Simulation summary

When Co on Zr's site in HfZrO4 [P-1] (an ordered alloy) is calculated with r2SCAN with HSE06 band edges (remark: less sure for a partly filled d or f shell; a charge may not be stable; the carriers may be the host's own; the host's gap may be too narrow; this method missed its lab check), the charge-state transition level (2−/3−) referenced to the VBM is 5.23 eV and the charge-state transition level (2−/3−) under the CBM is 0.15 eV.